| Crystal | Symmetry | Case | Functional | Calculated minimum direct band gap [eV] |
|---|---|---|---|---|
| ZrSn2PtSe8 | - | sheet | DFT-PBEsol | 0.302 |
| ordered Sc0.75Ga0.25N | No. 12 | - | PBE0 | 3.092 |